DFT results

Crystal	Space group	Case	Theory	Remark	Result
AgHf2	I4/mmm	ε_biax = +3% in the (001) plane	CHGNet 0.3.0 (machine-learned potential)	doubtful: it relaxed to a cell whose proportions differ from the given one's by over 8%	energy relative to the unstrained structure 5.699 meV atom⁻¹; mean in-plane stress σ∥ (positive = tensile) 0.988 GPa
orthorhombic InS	-	(001)-plane biaxial strain: -2.25%, cell clamped out of plane	r2SCAN	doubtful: it includes the strain energy of another functional's geometry	energy relative to the unstrained structure 23.82 meV atom⁻¹
ordered In0.75Ga0.25Te0.5Se0.5	P3m1	uniaxially strained by -0.8% along [11-20]	PBE+D3(BJ)	-	energy relative to the unstrained structure 0.303 meV atom⁻¹; σ_uniaxial (tensile > 0) -0.394 GPa
AlAs6Ga5	Cm	ε_biax = +1% in the (001) plane	PBE	-	energy relative to the unstrained structure 1.763 meV atom⁻¹; mean in-plane stress σ∥ (positive = tensile) 1.188 GPa
Zn3SSe2	I-4m2	-3% uniaxial strain along [001]	PBE	-	energy relative to the unstrained structure 2.845 meV atom⁻¹; σ_uniaxial (tensile > 0) -1.381 GPa
4H-CSi	P63mc	ε_biax = -2.4% in the (0001) plane	EDIP (force field)	-	energy relative to the unstrained structure 19.72 meV atom⁻¹; mean in-plane stress σ∥ (positive = tensile) -13.07 GPa
CoCu2Ti	P4mm	ε_biax = +1% in the (001) plane	LDA	doubtful: it includes the strain energy of another functional's geometry	energy relative to the unstrained structure 6.856 meV atom⁻¹
O12Ru2Sr6Zn	C2/m	ε_biax = +0.75% in the (001) plane	PBE	-	energy relative to the unstrained structure 0.787 meV atom⁻¹; mean in-plane stress σ∥ (positive = tensile) 1.364 GPa